Computed values

According to HSE06, In on Zn's site in ZnTe [F-43m] (charge +1) has an on-site force constant of In (in any direction) of 7.7 eV/Å².